First-principles data

## wurtzite AlN (space group P63mc), Mg on Al's site next to Zr on Al's site, charge +1, spin 1/2, about Cs symmetry, nucleus: N with 4 Al at 1.89 Å, 2.9 Å from the atom with the most spin
DFT-HSE06 results
¹⁴N Fermi contact hyperfine constant: 2.37 MHz
axial part b of the ¹⁴N hyperfine interaction (A∥ = a_iso + 2b): 3.27 MHz
CQ(¹⁴N): 0.39 MHz
asymmetry parameter η: 0.25
net unpaired spin inside the atomic Voronoi polyhedron: 0.058 electrons
net s-electron spin within the atom's projector augmented-wave sphere: 0.002 electrons

## h-BN (space group P6_3/mmc, No. 194), N_B-V_B pair, at the measured lattice, charge 0, spin 1/2, about Cs symmetry, nucleus: N with 2 B at 1.39 Å, with the most spin
r2SCAN on HSE06 geometries results
remark: in a test radical the isotropic part was over 25% off the all-electron value
¹⁴N Fermi contact hyperfine constant: 110 MHz
axial part b of the ¹⁴N hyperfine interaction (A∥ = a_iso + 2b): 24.6 MHz